Simulation summary

formula; symmetry; system; functional; remark; result; experiment
Al₂GaPSb₂; P3m1; (0001)-plane biaxial strain: +2.4%; PET-OMAD-S (machine-learned potential); -; "E_strain 10.26 meV/atom; avg. in-plane stress (+ = tension) 2.545 GPa"; -
Zn₈Mo; I4/mmm; -; HSE06; -; theoretical E_g 0.00 eV; -
B₂AsN; P4̄m2; (001)-plane biaxial strain: +0.5%; HSE06; -; volume per atom 9.5 A^3/atom; -
Ca₆Se₃S₂; C2/m; -; MACE-MPA-0 (machine-learned potential); without LO-TO splitting; top zone-centre optical mode 206 cm^-1; -
ditin trioxide; P2₁/c; (001)-plane biaxial strain: -1.5%; RS-DDH; -; theoretical E_g 2.32 eV; -
Ba2IrAuN; P4/mmm; -; r²SCAN+rVV10; -; average DOS within approximately ±0.2 eV of the Fermi level 0.371 states/eV per atom; -
CrK₂OCl₅; Cm; -; rev-vdW-DF2+U; doubtful; electron effective mass m* 6.42 m₀; -
disodium sulfate; I4̄2m; -; r2SCAN; -; "theoretical density 2.118 g/cc; mean nearest-neighbour distance 1.714 angstrom; unit cell dimension a 5.398 angstrom; c 7.642 angstrom; mean distance d_avg of the 4 nearest atoms from the S site 1.483 angstrom"; Na2SO4 (thenardite, Fddd): density 2.65 g/cm³ (single crystal)
Cr₃N; P6₃22; (0001)-plane biaxial strain: -3%; PBEsol; without LO-TO splitting; top zone-centre optical mode 760 cm^-1; -
Ba₃GeSn₂O₉; P3̄m1; same cell size and shape as Ba₃PbSn₂O₉; r2SCAN; -; average DOS within approximately ±0.4 eV of the Fermi level 0.280 states/eV per atom; -
TaRh7; Fm-3m; -; rev-vdW-DF2; -; average DOS within approximately ±0.2 eV of the Fermi level 1.014 states/eV per atom; -
PbBaSe₂; R3̄m; -; optB88-vdW; -; formation enthalpy -1.50 eV per atom; -
SrBaH₃I; C2/m; -; PBEsol; without LO-TO splitting; top zone-centre optical mode 959 cm^-1; -
ordered AlAs₀.₄Sb₀.₆; R3̄m; (112̄0)-plane biaxial strain: -2%; HSE06; -; "average DOS within approximately ±0.2 eV of the Fermi level 0.341 states/eV per atom; avg. in-plane stress (+ = tension) -2.342 GPa"; -
AlNO4; P21; -; PBEsol; -; formation enthalpy -1.08 eV per atom; -
CoCu2Pd2; P3m1; at 16 GPa; PBEsol; -; volume per atom 12.7 A^3/atom; -